crystal & symmetry & system & functional & remark & result \\
\hline
ZnAlPO & Pca2$_1$ & - & r2SCAN meta-GGA & - & calculated direct gap E$_g$,dir 1.846 eV \\
Ga$_5$AlN$_4$As$_2$ & P3m1 & - & r2SCAN meta-GGA & - & volume per atom 15 Å³ per atom \\
CaSc$_2$ZrO$_6$ & R3 & +2.4% shear strain between [11-20] and [0001] & HSE06 hybrid DFT & - & calculated direct gap E$_g$,dir 6.187 eV \\
PdCu$_4$ & I4/m & +2.25% uniaxial strain along [001] & MACE-MPA-0 (machine-learned potential) & - & E$_{strained}$ − E$_{unstrained}$ 1.464 meV atom⁻¹; uniaxial normal stress (compression negative) 1.684 GPa \\
CdMnTe$_2$ & Pmm2 & - & MACE-MPA-0 (machine-learned potential) & not the ground state; without LO-TO splitting & highest phonon wavenumber at q = 0 (without LO–TO splitting) 177 cm^-1 \\
CoPdNi2N & P4/mmm & - & OFR2 & - & volume per atom 11 Å³ per atom \\
ilmenite-type zinc metastannate & R$\bar{3}$ & +3% biaxial strain in the (0001) plane & DFT (PBEsol) & - & volume per atom 12 Å³ per atom \\
NaZnP & P63/mmc & - & DFT (PBEsol) & - & B$_0$ 45 GPa \\